Calculated properties

Calculations on neutral Fe on the Cu site (next to 4 S) in Cu2FeSSe2 in P3m1 (36-atom cell) with DFT-PBEsol yield an average outward relaxation of the first-neighbor shell around the defect of -0.048 Å and a displacement d_max of the most displaced host atom of 0.085 Å.

Calculations on an In-for-Sn substitution in a sheet of SnO2 (8.33% In) with PBE+D3(BJ) yield a M_tot per cell of 1 Bohr magnetons and a largest atomic spin magnetic moment of 0.158 Bohr magnetons.

Calculations on the NiAs-type CrSb(10-10) surface in P6_3/mmc (10.4 Å film) with DFT-PBE yield a ⟨dNN⟩ of 2.722 Å, a slab thickness between the outermost nuclei of 9.295 Å and a minimum distance between any two atoms of 2.713 Å.

With PET-OMAD-S+D3(BJ) (machine-learned potential), we obtain for a Se-for-S substitution (site 2 of 3) in Sb2STe2 in P3m1 (1 in 9) a substitutional energy of 0.11 eV.

Calculations on the chalcopyrite CuGaTe2(110) surface in I-42d (4.3 Å film) with DFT-r2SCAN (remark: doubtful: it includes the strain energy of another functional's geometry) yield a surface formation energy of 0.32 J m-2.

Calculations on a Ti-for-Sc substitution in L12 ScAl3 in Pm-3m (12.5% Ti) with DFT (LDA) yield a density of states within about 0.4 eV of the Fermi energy of 0.334 states/eV per atom.

With DFT-PBE, we obtain for the Ag2CuSn(100) surface in P2_1/m (9.8 Å film) (remark: doubtful: it includes the strain energy of another functional's geometry) a surface formation energy of 0.73 J m-2.

Calculations on MnTiSb2 in P-3m1 with DFT-PBE yield an E_form of -0.24 eV atom⁻¹.

With DFT-r2SCAN, we obtain for Th2Co3Au in P-6m2 a ρ of 11.53 g/cm³, a ⟨dNN⟩ of 2.642 Å, an a-axis lattice constant of 4.199 Å, a lattice parameter c of 7.903 Å, an average bond length from Au to its 3 closest atoms of 2.424 Å and an average bond length from Co to its 3 closest atoms of 2.424 Å.

With r²SCAN+rVV10, we obtain for Pb3Si5 in R3m a density of states within about 0.2 eV of the Fermi energy of 0.077 states/eV per atom.

Calculations on PdSeS in Pca2_1 with DFT-PBEsol yield an E_form of -0.30 eV atom⁻¹.

With LAK, we obtain for the CuPt-ordered InAlP2(11-20) surface (4.1 Å film) an electron affinity χ of 3.54 eV.

Calculations on N substituting for O (next to 1 Cd and 3 Zn) in CdZnO2 in P3m1 (12.5% N) with DFT-PBE (remark: doubtful) yield a M_tot per cell of 0.970 Bohr magnetons and a largest atomic spin magnetic moment of 0.366 Bohr magnetons.

With SevenNet-l3i5 (machine-learned potential), we obtain for the (10-10) surface of AuZn in P63/mmc (13.6 Å film) a surface formation energy of 0.50 J m-2.

With DFT-PBEsol, we obtain for neutral interstitial In in InGaAl2P4 in Pm (32-atom cell, from the pure elements) a formation energy E_f of 2.96 eV.

With MACE-MPA-0 (machine-learned potential), we obtain for the (100) surface of SnSiO4 in I-4 (7.9 Å film) a surface formation energy of 0.39 J m-2.

Calculations on Nb2W4Mo in Fmm2 with DFT-PBE yield a density of states within about 0.4 eV of the Fermi energy of 0.483 states/eV per atom.

Calculations on the (110) surface of Cd2SSe in P4/mmm (8.3 Å film) with DFT-PBEsol yield a density of states within about 0.2 eV of the Fermi energy of 0.132 states/eV per atom.

With r²SCAN+SOC, we obtain for neutral Nb on the Al site in TiNbRu4Al2 in R-3m (32-atom cell) (remark: doubtful) a density of states within about 0.4 eV of the Fermi energy of 0.277 states/eV per atom.

With MEAM (force field), we obtain for the VPt3(111) surface in Pm-3m (4.5 Å film) a surface formation energy of 2.02 J m-2.

With RPBE, we obtain for the (110) surface of Cu4Zn in I4/m (8.2 Å film) an E_vac − EF of 4.08 eV.

Calculations on the (11-20) surface of S in Pm-3m (16.0 Å film) with DFT-PBEsol yield an E_vac − EF of 5.10 eV. Experimentally, S (Fddd) has a work function of 5.4 eV.

With DFT (LDA), we obtain for the Pt3TeSSe4(010) surface in Cm (5.7 Å film) an E_vac − EF of 5.61 eV.

Calculations on the KCdCl3(010) surface in Pnma (6.1 Å film) with PET-OMAD-S (machine-learned potential) yield a surface formation energy of 0.20 J m-2.